Computed values

compound  space group  case  functional  remark  calculated band-gap energy [eV]
MnPdSeS3  Cm  +1.6% uniaxial strain along [010]  M06-SX  -  0.00
WMnFeGa  P-43m  -  DFT-HSE06  -  0.35
C42H24N16Se2  #2  -  DFT (LDA)  -  0.00
Ru7Ge3Si  P-6m2  -  DFT-HSE06  -  0.00
H4Pb2CuO4Br2  P4mm  on the lattice of H4Pb2CuO4Cl2  DFT-HSE06  -  2.96
BrCl3GaNa  #1  -  DFT-HSE06  -  5.44
BaPuO3  Pm-3m  -  HISS  doubtful  4.04
CrHfNaTe4  #8  -  DFT-HSE06  -  0.51
O2SSeTe2  #6  -  CAM-B3LYP  -  4.96
MoSe4Ta2Te2  #156  +3% biaxial strain parallel to (0001)  HSE12s+SOC  -  0.00
GeHfLiRh  #216  -  WC  -  1.58
Zn4PbGeO8  C2/m  -  vdW-DF3-opt1  -  0.53